DFT results

| Formula | Space group | Case | Functional | Remark | E_surf [J/m^2] |
|---|---|---|---|---|---|
| Li3Sb(110) slab | Fm-3m | 13.9 Å thick film | TPSS | doubtful: it includes the strain energy of another functional's geometry | 0.57 |